thermally activated ALD of CoSi on cobalt/silicon-terminated CoSi(100) from the diazadiene complex [Co(iPr-dad)2], followed by SiCl₄ and finally H₂, doses: 10 Pa for 2 s then 100 Pa for 10 s then 100 Pa for 10 s, with 5 s purges, iPr-dad: 1,4-diisopropyl-1,4-diazabutadiene | a mean-field microkinetic model on r2SCAN+rVV10//rev-vdW-DF2 (worse than guessing on published processes) (remark: this model missed its lab check; growth from the precursor alone may be false; the model has no sink for the precursor's carbon, so any that stays limits growth; the slab's lower magnetic state isn't used; self-limited growth) | net Co GPC at 300 °C: 1.2 atoms/nm² | net Si GPC at 300 °C: 1.2 atoms/nm² | net Co GPC at 400 °C: 1.2 atoms/nm² | net Si GPC at 400 °C: 1.2 atoms/nm²